First-principles data

We ran r²SCAN on orthorhombic Sr2BN2Cl [No. 62] and found that its average vibrational frequency of the strontium atoms is 128 cm⁻¹, its average vibrational frequency of the boron atoms is 765 cm⁻¹, its average vibrational frequency of the nitrogen atoms is 499 cm⁻¹ and its average vibrational frequency of the chlorine atoms is 148 cm⁻¹. When monoclinic Na2ZrSe3 [No. 12] is calculated with r²SCAN, the average vibrational frequency of the sodium atoms is 150 cm⁻¹, the average vibrational frequency of the zirconium atoms is 139 cm⁻¹ and the average vibrational frequency of the selenium atoms is 134 cm⁻¹. When Zn5Te4S [Imm2] is calculated with r2SCAN+rVV10, the average vibrational frequency of the zinc atoms is 142 cm⁻¹, the average vibrational frequency of the tellurium atoms is 119 cm⁻¹ and the average vibrational frequency of the sulfur atoms is 247 cm⁻¹. We ran r2SCAN+rVV10 on MgBeSn2As4 [I-4] and found that its average vibrational frequency of the magnesium atoms is 263 cm⁻¹, its average vibrational frequency of the beryllium atoms is 435 cm⁻¹, its average vibrational frequency of the tin atoms is 136 cm⁻¹ and its average vibrational frequency of the arsenic atoms is 166 cm⁻¹. When Laves phase RbBi2 is calculated with r2SCAN+rVV10, the average vibrational frequency of the rubidium atoms is 71 cm⁻¹ and the average vibrational frequency of the bismuth atoms is 56 cm⁻¹. When tetragonal Ba4SbAsO [No. 107] is calculated with r2SCAN+rVV10, the average vibrational frequency of the barium atoms is 78 cm⁻¹, the average vibrational frequency of the antimony atoms is 83 cm⁻¹, the average vibrational frequency of the arsenic atoms is 102 cm⁻¹ and the average vibrational frequency of the oxygen atoms is 282 cm⁻¹. When orthorhombic RhSbS3 [No. 62] is calculated with r²SCAN, the average vibrational frequency of the rhodium atoms is 194 cm⁻¹, the average vibrational frequency of the antimony atoms is 108 cm⁻¹ and the average vibrational frequency of the sulfur atoms is 271 cm⁻¹. We ran r²SCAN on rhombohedral NaHoS2 [No. 166] and found that its average vibrational frequency of the sodium atoms is 153 cm⁻¹, its average vibrational frequency of the holmium atoms is 108 cm⁻¹ and its average vibrational frequency of the sulfur atoms is 230 cm⁻¹. We ran r²SCAN on rhombohedral Sc3Ti5N8 [No. 166] and found that its average vibrational frequency of the scandium atoms is 304 cm⁻¹, its average vibrational frequency of the titanium atoms is 253 cm⁻¹ and its average vibrational frequency of the nitrogen atoms is 518 cm⁻¹. We ran r²SCAN on orthorhombic Hf2ZrN4 [No. 63] and found that its average vibrational frequency of the hafnium atoms is 154 cm⁻¹, its average vibrational frequency of the zirconium atoms is 193 cm⁻¹ and its average vibrational frequency of the nitrogen atoms is 508 cm⁻¹. We ran r²SCAN on NiAs-type CrTe and found that its average vibrational frequency of the chromium atoms is 141 cm⁻¹ and its average vibrational frequency of the tellurium atoms is 97 cm⁻¹. When monoclinic CaGa4O7 [No. 15] is calculated with r²SCAN, the average vibrational frequency of the calcium atoms is 220 cm⁻¹, the average vibrational frequency of the gallium atoms is 252 cm⁻¹ and the average vibrational frequency of the oxygen atoms is 467 cm⁻¹. We ran r²SCAN on Tb2O3 [Ia-3] and found that its average vibrational frequency of the terbium atoms is 148 cm⁻¹ and its average vibrational frequency of the oxygen atoms is 406 cm⁻¹. When monoclinic MnNbVO6 [No. 8] is calculated with r2SCAN+U, the average vibrational frequency of the manganese atoms is 161 cm⁻¹, the average vibrational frequency of the niobium atoms is 266 cm⁻¹, the average vibrational frequency of the vanadium atoms is 354 cm⁻¹ and the average vibrational frequency of the oxygen atoms is 434 cm⁻¹. We ran r²SCAN on monoclinic Li8Bi2PdO10 [No. 12] and found that its average vibrational frequency of the lithium atoms is 342 cm⁻¹, its average vibrational frequency of the bismuth atoms is 158 cm⁻¹, its average vibrational frequency of the palladium atoms is 199 cm⁻¹ and its average vibrational frequency of the oxygen atoms is 390 cm⁻¹. When Li2CeP2 [P-3m1] is calculated with r²SCAN, the average vibrational frequency of the lithium atoms is 321 cm⁻¹, the average vibrational frequency of the cerium atoms is 125 cm⁻¹ and the average vibrational frequency of the phosphorus atoms is 227 cm⁻¹.